{"formula": "iodine incorporated at one lattice site of the silicon plane that terminates the (112) surface of tetragonal MoSi₂", "case": "I displaced from the lattice site after relaxation", "xc": "rev-vdW-DF2", "remark": "this method missed its lab check on pure metals", "substitution energy (I taken from gaseous HI minus ½ H2, Si returned to solid Si) [eV]": -0.72, "segregation energy (from the like site 4.4 Å deep, negative if this site is favored) [eV]": -4.30}
{"formula": "RuO(C₆H₆)(a) → Ru(C₆H₆)(a) + O(a) on the Ru(101̄1) facet", "xc": "non-spin-polarized r2SCAN+rVV10//rev-vdW-DF2 in VASP", "remark": "the same calculation in rev-vdW-DF2 missed its lab check; these minima needn't be the lowest", "forward barrier from the local minimum just before the transition state [eV]": 0.381, "reverse barrier from the local minimum just after the transition state [eV]": 0.185}
{"formula": "N-doped amorphous Ga-Zn-O (one N_O, Ga:Zn = 2:1)", "case": "site: O, original bond lengths: O–Ga 1.85 and 2.03 Å, O–Zn 2.12 and 2.15 Å", "xc": "HSE06 (relaxed in HSE06)", "remark": "a learned potential made the glass; not checked against measurements, and a related check on crystals missed; one site in one model", "transition level below conduction band (0/-1) [eV]": 1.50, "transition level above valence band (0/-1) [eV]": 1.39}
{"formula": "HCOOH on non-crystalline Si₃N₄ with surface densities of 4.3 NH₂ and 4.3 NH per nm²", "case": "molecularly adsorbed at 0.86 per nm²", "xc": "ωB97M-V//r2SCAN+rVV10", "remark": "not checked against measurements; one small patch, and a learned potential made the glass; the surface is metastable, as it has a lower form", "adsorption energy (negative if bound) [eV]": -0.91}
{"formula": "a-SiO₂ with a surface OH coverage of 4.1 per nm²", "case": "bis(acetylacetonato)dicarbonylruthenium adsorbed on a full inhibitor layer of (dimethylamino)trimethylsilane (bound by SiMe3(NMe2) + H* → SiC3H9* + C2H7N; 2.8 per nm²), lateral cell area: 1.45 nm²", "xc": "rev-vdW-DF2//r2SCAN+rVV10", "remark": "not checked against measurements; one patch of a glass that a learned potential made; the slab has a lower form", "molecular adsorption energy (negative if bound) [eV]": -0.74}
{"formula": "adsorbed H atom on (CH₃)₃CN-precovered Mo(110), (CH₃)₃CN precoverage 2.9 × 10¹⁴ cm⁻²", "case": "simulation cell of 1.75 nm² in the surface plane", "xc": "rev-vdW-DF2", "net Bader charge on the adsorbate [e]": -0.46, "work function change on adsorption [eV]": 0.00, "highest harmonic wavenumber of the adsorbate [cm-1]": 1198}
{"formula": "SiO₂/Si(001)", "case": "Si dangling bond (backed by three Si, a model of the Pb1 centre) with N in place of the Si near the interface, z = 0.7 Å into Si, with z = 0 at interface 2", "xc": "HSE06", "remark": "one site in one model", "net spin moment (charge state 0) [μB]": 0.00, "length of the N atom's shortest bond, to Si (charge state 0) [Å]": 1.786, "intrinsic atomic orbital (IAO) charge of the N atom (charge state 0) [e]": -1.02}
{"formula": "bare Co(0001)", "case": "surface Co atom (bonded to 9 Co, and to F of the adsorbate; 0.1 Å above the adsorbate-free surface's top heavy atom; one of 7 alike) beside reacted SF6 (split into F4S (on Co) and 2 × F (on Co)), coverage 1.19 per nm²", "xc": "RPBE ΔSCF on r2SCAN+rVV10 geometries", "remark": "its lab check passed, but had no case like this; other products may be lower; about the mean of a spin-split line", "core-level Co 2p3/2 binding-energy shift (relative to the substrate's own line) [eV]": -0.20}
{"formula": "CaGaN (calcium gallium nitride)", "sg": "P4/nmm", "case": "structure optimized with r2SCAN", "xc": "r²SCAN", "mean Fermi velocity [×10⁵ m/s]": 9.21}
{"formula": "decomposition of adsorbed Al(CH₃)₃I to adsorbed Al(CH₃)₂I and adsorbed CH₃ on Al-terminated θ-CuAl₂(001)", "xc": "harmonic transition-state theory on optB88-vdW//rev-vdW-DF2", "remark": "the same calculation in rev-vdW-DF2 missed its lab check on barriers", "log10 of the forward rate constant in s⁻¹ (200 °C)": 9.4, "log10 of the forward rate constant in s⁻¹ (300 °C)": 10.0, "log10 of the forward rate constant in s⁻¹ (400 °C)": 10.5, "log10 of the backward rate constant in s⁻¹ (300 °C, per site at unit coverages)": 5.0}
{"formula": "reaction Ta(N(CH3)2)5(g) + 3 Al(CH3)3(g) → Al3Ta(s) + 5 CH3NCH2(g) + 2 C2H6(g) + 5 CH4(g)", "xc": "optB88-vdW//rev-vdW-DF2", "remark": "this method missed its lab check, putting depositions too far uphill", "electronic reaction energy [eV]": 1.89, "reaction free energy with each gas at 1 bar (200 °C) [eV]": -3.05, "reaction free energy with each gas at 1 bar (300 °C) [eV]": -4.02, "reaction free energy with each gas at 1 bar (400 °C) [eV]": -4.96}
{"formula": "Ti-doped t-ZrO₂ (P42/nmc, 6.25% Ti on cation sites)", "case": "0% biaxial strain relative to the polar phase's (001) plane, lowest-energy orientation for this phase, one Zr₃₀Ti₂O₆₄ SQS cell", "xc": "HSE06 on r2SCAN+rVV10 geometries", "remark": "the same calculation in r2SCAN+rVV10 missed its lab check", "energy relative to the polar Pca21 film [meV per formula unit]": 19.6}
{"formula": "low-density amorphous InGaZnO₄ (5.24 g/cm³)", "case": "O atom (bonded to 2 In and 1 Zn; 3.54 Å from the defect) at interstitial H (charge -1; as a hydroxyl; nearest metals Ga at 2.4 Å, Zn at 2.8 Å, In at 2.9 Å, Ga at 3.0 Å and Ga at 3.2 Å)", "xc": "r²SCAN", "remark": "such values missed their lab check; a learned potential made the glass; it may ionize in a larger cell; metals trap two of the electrons, and in HSE06 such forms are almost never as stable as charge +1; includes a lasting rearrangement of the glass", "quadrupole coupling C_Q of ¹⁷O [MHz]": 4.38, "field-gradient asymmetry η": 0.59}
{"formula": "the gas-phase ion-pair formation e⁻ + Zr(OtBu)3 → Zr(OtBu)2⁺ + OtBu⁻ + e⁻", "xc": "PBE0-D3(BJ)//ωB97X-D3(BJ)", "remark": "not checked against measurements", "thermochemical threshold energy at 0 K [eV]": 8.90}
{"formula": "amorphous multicomponent oxide with In, Ga and Zn cations in a mole ratio of 3:2:1", "case": "Ga atom (bonded to 4 O; 2.41 Å from the defect) at interstitial H (charge +1; as a hydroxyl; nearest metals Ga at 2.4 Å, In at 2.6 Å, In at 2.9 Å, In at 2.9 Å and In at 3.1 Å)", "xc": "r²SCAN", "remark": "not checked against measurements; a learned potential made the glass; includes a lasting rearrangement of the glass; without the cell's charged background, about 0.2 eV higher per unit of positive charge; with the core hole its sign may differ", "initial-state Ga 1s binding-energy shift (relative to its element's mean in the defect-free film) [eV]": 0.18, "initial-state Ga 1s binding-energy shift (relative to the same atom without the defect) [eV]": 0.26}
{"formula": "Zr(CH3)2Cp adsorbed on Si-terminated ZrSi2(021) (axes c < a < b)", "xc": "rev-vdW-DF2", "remark": "this method missed its lab check", "formation energy (against Zr(s), CH4(g) and H2(g)) [eV]": 4.32}
{"formula": "amorphous multicomponent oxide with In, Ga and Zn cations in a mole ratio of 2:1:3", "case": "In atom (neighbours O at 2.03, 2.17, 2.20 and 2.27 Å; nearest metal Zn at 2.78 Å; 1.98 Å from the defect) with the most spin in its sphere at an O vacancy (charge +1; the missing O was bonded to 1 In and 2 Zn; nearest metals Zn at 1.6 Å, In at 2.0 Å, Zn at 2.5 Å, Zn at 3.3 Å and Zn at 3.4 Å)", "xc": "r²SCAN", "remark": "a learned potential made the glass; the structure isn't a minimum in HSE06; it may ionize in a larger cell; this form is never the stable one in HSE06", "net s spin on the atom (in its PAW sphere) [electrons]": 0.072, "net p spin on the atom (in its PAW sphere) [electrons]": 0.051, "net d spin on the atom (in its PAW sphere) [electrons]": 0.016}
{"formula": "gaseous (SiH2O)3", "case": "name: cyclotrisiloxane", "xc": "ωB97M-V without VV10//ωB97X-D3(BJ)", "dipole moment [D]": 0.01, "mean static electronic polarizability [Å³]": 11.3}
{"formula": "clean TiN(100) surface", "case": "reaction [C6H5N]H* + Ru(EtCp)(dmpd) → [C6H5N]Ru(EtCp)* + Hdmpd (Ru(EtCp)(dmpd) = (2,4-dimethylpentadienyl)(ethylcyclopentadienyl)ruthenium) at a full inhibitor layer of aniline (bound by aniline → C6H6N* + ½ H2; 4.5 per nm²), less one molecule per cell,, lateral cell area: 1.78 nm²", "xc": "optB88-vdW//r2SCAN+rVV10", "remark": "not checked against measurements; from a constrained structure, not a true saddle; its electronic state is in doubt", "activation barrier (from the adsorbed state) [eV]": 4.81}
{"formula": "reaction Pt(acac)* → Pt* + acac* on Si-terminated PtSi(011) (axes b < a < c)", "case": "acac: acetylacetonate", "xc": "harmonic transition-state theory on RPBE//rev-vdW-DF2", "log10 of the forward rate constant in s⁻¹ (200 °C)": 7.6, "log10 of the forward rate constant in s⁻¹ (300 °C)": 8.6, "log10 of the forward rate constant in s⁻¹ (400 °C)": 9.3, "log10 of the backward rate constant in s⁻¹ (300 °C, per site at unit coverages)": 9.3}
{"formula": "Ir(CH₂CHCH₂)₂(CH₂CCH₂)* → Ir(CH₂CHCH₂)₂* + CH₂CCH₂* on Si-terminated IrSi(011) (b < a < c)", "xc": "harmonic transition-state theory on optB88-vdW//rev-vdW-DF2", "remark": "the same calculation in rev-vdW-DF2 missed its lab check on barriers; the barrier may be far too high, as the path may not begin at the reactant's lowest pose; no saddle was found on the path", "log10 of the forward rate constant in s⁻¹ (200 °C)": 5.3, "log10 of the forward rate constant in s⁻¹ (300 °C)": 7.0, "log10 of the forward rate constant in s⁻¹ (400 °C)": 8.2, "log10 of the backward rate constant in s⁻¹ (300 °C, per site at unit coverages)": 7.3}
{"formula": "isolated neutral Se–Ba diatomic system", "case": "energies in the center-of-mass system, classical scattering by the repulsive branch of the lowest state identified", "xc": "scalar-relativistic MP2", "remark": "not checked against measurements", "momentum-transfer cross section (at 100 eV) [Å²]": 5.48, "momentum-transfer cross section (at 300 eV) [Å²]": 3.35}
{"formula": "Cl-covered IrAl(110) surface with Al/Ir termination (atomic Cl adlayer)", "case": "simulation cell of 1.02 nm² in the surface plane", "xc": "RPBE//rev-vdW-DF2", "remark": "not checked against measurements", "mean formation energy per adsorbate (8.8 per nm², against Cl2(g)) [eV]": -1.29, "mean formation energy per adsorbate (11.7 per nm², against Cl2(g)) [eV]": -0.84}
{"formula": "HfZrO₄ (hafnium zirconium oxide)", "sg": "Pc", "case": "Al_Hf defect, polar orthorhombic phase, Hf and Zr in alternate (001) planes, charge -1, atom: O with 1 Al at 2.04 Å, 2 Zr at 2.10 to 2.26 Å and 1 Hf at 2.33 Å, 2.0 Å from the defect", "xc": "HSE06 ΔSCF on r2SCAN geometries", "remark": "such values missed their lab check", "core-level O 1s binding-energy shift (relative to the same site in the perfect crystal) [eV]": -0.53, "core-level O 1s binding-energy shift (relative to the mean over O's sites in the perfect crystal) [eV]": -0.28}